Computed values

Formula & Space group & Method & Result \\
\hline
thallium manganese zirconium telluride Tl$_{2}$MnZr$_{2}$Te$_{6}$ & C2/m & r2SCAN+rVV10 & electron mass (along a) 0.35 m_e; electron mass (along b) 1.6 m_e; electron mass (normal to the ab plane) 2.8 m_e \\
C32H22Cd2N6O14 & P-1 & r2SCAN+rVV10 & electron mass (along a) 38 m_e \\
barium chromium selenide BaCr$_{2}$Se$_{4}$ & Pmmn & r2SCAN+rVV10 & electron mass (along a) 0.90 m_e; electron mass (along c) 1.5 m_e \\
CrO$_{2}$F$_{2}$ & P2$_{1}$/c & r2SCAN+rVV10 & electron mass (at 33° from the normal to the ab plane) 6.2 m_e; electron mass (at 33° from a) 7.2 m_e; electron mass (along b) 12 m_e \\
Ra$_{2}$PCl & R$\bar{3}$m & r2SCAN+rVV10 & electron mass (in the ab plane) 0.50 m_e; electron mass (along c) 0.47 m_e \\
cesium lithium titanium selenide CsLiTiSe$_{3}$ & Cmcm & r2SCAN+rVV10 & electron mass (along c) 0.38 m_e; electron mass (along a) 0.83 m_e; electron mass (along b) 14 m_e \\
AsPS$_{3}$ & Ima2 & r2SCAN+rVV10 & electron mass (along a) 0.64 m_e; electron mass (along c) 1.0 m_e; electron mass (along b) 3.6 m_e \\
AcCoSeO$_{6}$ & P312 & r2SCAN+U & electron mass (in the ab plane) 1.6 m_e; electron mass (along c) 2.9 m_e \\